First-principles data

r²SCAN+U run on orthorhombic Cr2MnO8 (Pnnm), element: Li finished: V_avg for Li intercalation = 4.36 V, interstitial lithium storage capacity = 91 mAh/g